Computed values

According to r²SCAN, the (1 0 0) surface of GaInZn2Sr (space group I4mm) (slab thickness = 4.4 Å) has a work function of 3.45 eV. According to HSE12, a 2D slab of SnIrS4 (space group C2/m) (1 layer thick) has a work function of 7.01 eV.